{"formula": "electron-impact ion-pair formation from gas-phase Al(NCO)2 yielding Al(NCO)⁺ and NCO⁻", "xc": "ωB97M-V//ωB97X-D3(BJ)", "remark": "not checked against measurements", "thermochemical threshold at 0 K [eV]": 8.73}
{"formula": "gas-phase dissociative ionization e⁻ + TiCl3(OPh) → TiCl2(OPh)⁺ + Cl + 2 e⁻", "xc": "B2GP-PLYP-D3(BJ)//ωB97X-D3(BJ)", "remark": "not checked against measurements; a ground state's spin is unsure", "thermochemical threshold at 0 K [eV]": 11.91}
{"formula": "gas-phase dissociative electron attachment e⁻ + RuCpEt(CO) → RuCp(CO) + C2H5⁻", "xc": "r2SCAN-D4//ωB97X-D3(BJ)", "remark": "not checked against measurements", "thermochemical threshold at 0 K [eV]": 3.29}
{"formula": "appearance of Br⁺ from gaseous SnBr3I under electron impact (co-products: SnBr2I + 2 e⁻)", "xc": "r2SCAN-D4//ωB97X-D3(BJ)", "remark": "not checked against measurements", "thermochemical threshold at 0 K [eV]": 14.67}
{"formula": "dipolar dissociation (DD) channel e⁻ + CCl2BrI → Br⁻ + [CCl2I]⁺ + e⁻ (gas phase)", "xc": "CCSD(T)//ωB97X-D3(BJ)", "remark": "not checked against measurements", "thermochemical threshold at 0 K [eV]": 6.78}
{"formula": "the gas-phase dissociative electron attachment e⁻ + Se(NH2)(OiPr) → Se(NH2)⁻ + OiPr", "xc": "r2SCAN-D4//ωB97X-D3(BJ)", "remark": "not checked against measurements", "thermochemical threshold at 0 K [eV]": 0.84}
{"formula": "dissociative electron capture by gaseous Ti(O)H2 to give Ti(O)H + H⁻", "xc": "CCSD(T)//ωB97X-D3(BJ)", "remark": "not checked against measurements; some of this molecule's thresholds have a large triples correction", "thermochemical threshold at 0 K [eV]": 2.11}
{"formula": "the gas-phase dissociative electron attachment e⁻ + BOBr → BBr + O⁻", "xc": "PBE0-D3(BJ)//ωB97X-D3(BJ)", "remark": "not checked against measurements", "thermochemical threshold at 0 K [eV]": 6.96}